| compound | case | theory | remark | result |
|---|---|---|---|---|
| Sn_2 cluster on 1L-MoS2 | most stable structure located, not reacted with the substrate | rev-vdW-DF2 | the same calculation in r2SCAN+rVV10 missed its lab check | energy gain per atom on clustering of isolated adatoms (positive if clustering is favourable) 0.83 eV; energy required to detach a single atom from the cluster onto the bare surface as an isolated adatom 1.67 eV |
| Ir_n (n = 2) on an α-cristobalite SiO2(101) slab carrying 4.9 surface NH2 groups/nm² | most stable structure located, not reacted with the substrate | HSE06+D3(BJ)//r2SCAN+rVV10 | the same calculation in r2SCAN+rVV10 missed its lab check; may include a change of the surface itself; rests on an intact structure that is metastable against reacting with the surface; the surface is metastable, as it has a lower form | energy gain per atom on clustering of isolated adatoms (positive if clustering is favourable) 0.17 eV; energy required to detach a single atom from the cluster onto the bare surface as an isolated adatom 0.34 eV; Eb = (E_slab + n E_atom − E_cluster/slab)/n 3.05 eV |
| a 4-atom Ni cluster on Cu(111) | lowest form found, unreacted with the surface | r2SCAN+rVV10 | this method missed its lab check | energy gain per atom on clustering of isolated adatoms (positive if clustering is favourable) 0.58 eV; energy required to detach a single atom from the cluster onto the bare surface as an isolated adatom 0.80 eV; per-atom energy with the bulk metal as zero 1.13 eV; Eb = (E_slab + n E_atom − E_cluster/slab)/n 3.72 eV; energy to split into supported clusters of 2 and 2 atoms 1.43 eV |
| supported Ru_2 cluster on bare NiAl(110) | most stable structure located, not reacted with the substrate | RPBE | the same calculation in r2SCAN+rVV10 missed its lab check | energy gain per atom on clustering of isolated adatoms (positive if clustering is favourable) 0.36 eV; energy required to detach a single atom from the cluster onto the bare surface as an isolated adatom 0.72 eV; per-atom energy with the bulk metal as zero 1.72 eV; Eb = (E_slab + n E_atom − E_cluster/slab)/n 4.26 eV |
| 2-atom In cluster adsorbed on H-passivated Si(100)-2×1, one H bonded to every dimer atom | most stable structure located, not reacted with the substrate | HSE06+D3(BJ)//r2SCAN+rVV10 | the same calculation in r2SCAN+rVV10 missed its lab check; rests on an intact structure that is metastable against reacting with the surface; the program warned about an electronic state; the flat form isn't level | energy gain per atom on clustering of isolated adatoms (positive if clustering is favourable) 0.13 eV; energy required to detach a single atom from the cluster onto the bare surface as an isolated adatom 0.26 eV; Eb = (E_slab + n E_atom − E_cluster/slab)/n 1.46 eV |
| Mn6 cluster on Ru(0001) | most stable structure located, not reacted with the substrate | r2SCAN+rVV10 | this method missed its lab check; a larger cell may hold a lower, longer shape; the program warned about an electronic state | energy gain per atom on clustering of isolated adatoms (positive if clustering is favourable) 0.12 eV; energy required to detach a single atom from the cluster onto the bare surface as an isolated adatom 0.27 eV; Eb = (E_slab + n E_atom − E_cluster/slab)/n 3.77 eV; energy to split into supported clusters of 4 and 2 atoms 0.51 eV; energy to split into supported clusters of 3 and 3 atoms 0.35 eV |
| Ir_4 on NH-terminated TiN(111), NH filling every site of the next N layer | most stable structure located, not reacted with the substrate | DFT-PBEsol | the same calculation in r2SCAN+rVV10 missed its lab check; rests on an intact structure that is metastable against reacting with the surface; an idealized termination | energy gain per atom on clustering of isolated adatoms (positive if clustering is favourable) 0.64 eV; energy required to detach a single atom from the cluster onto the bare surface as an isolated adatom 1.46 eV; per-atom energy with the bulk metal as zero 3.30 eV; Eb = (E_slab + n E_atom − E_cluster/slab)/n 5.07 eV; energy to split into supported clusters of 2 and 2 atoms 2.63 eV |
| a 4-atom Ag cluster on bare TaC(100) | lowest form found, unreacted with the surface | RPBE | the same calculation in r2SCAN+rVV10 missed its lab check | energy gain per atom on clustering of isolated adatoms (positive if clustering is favourable) 0.37 eV; energy required to detach a single atom from the cluster onto the bare surface as an isolated adatom 0.85 eV; per-atom energy with the bulk metal as zero 0.48 eV; Eb = (E_slab + n E_atom − E_cluster/slab)/n 1.54 eV; energy to split into supported clusters of 2 and 2 atoms 0.97 eV |
| supported Al_5 cluster on bare GaN(10-10) | most stable structure located, not reacted with the substrate | DFT-PBEsol | the same calculation in r2SCAN+rVV10 missed its lab check | energy gain per atom on clustering of isolated adatoms (positive if clustering is favourable) 0.75 eV; energy required to detach a single atom from the cluster onto the bare surface as an isolated adatom 1.01 eV; per-atom energy with the bulk metal as zero 0.11 eV; Eb = (E_slab + n E_atom − E_cluster/slab)/n 3.70 eV; energy to split into supported clusters of 3 and 2 atoms 1.37 eV |
| a 3-atom Rh cluster on bare C54-TiSi2(001) | lowest form found, including any reaction with the surface | RPBE | the same calculation in r2SCAN+rVV10 missed its lab check; may include a change of the surface itself; it reacts with the surface, and a lower structure may well be missing; the thin slab distorts; the surface is metastable, as it has a lower form | energy gain per atom on clustering of isolated adatoms (positive if clustering is favourable) -0.36 eV |
| Au4 cluster on W(110) | most stable structure located, not reacted with the substrate | RPBE | the same calculation in r2SCAN+rVV10 missed its lab check; a larger cell may hold a lower, longer shape | energy gain per atom on clustering of isolated adatoms (positive if clustering is favourable) -0.04 eV; energy required to detach a single atom from the cluster onto the bare surface as an isolated adatom 0.04 eV; per-atom energy with the bulk metal as zero -0.69 eV; Eb = (E_slab + n E_atom − E_cluster/slab)/n 3.15 eV; energy to split into supported clusters of 2 and 2 atoms -0.09 eV |
| a 4-atom Ir cluster on Mo(110) | lowest form found, unreacted with the surface | DFT-PBEsol | the same calculation in r2SCAN+rVV10 missed its lab check | energy gain per atom on clustering of isolated adatoms (positive if clustering is favourable) 0.23 eV; energy required to detach a single atom from the cluster onto the bare surface as an isolated adatom 0.43 eV; per-atom energy with the bulk metal as zero 0.01 eV; Eb = (E_slab + n E_atom − E_cluster/slab)/n 8.37 eV; energy to split into supported clusters of 2 and 2 atoms 0.69 eV |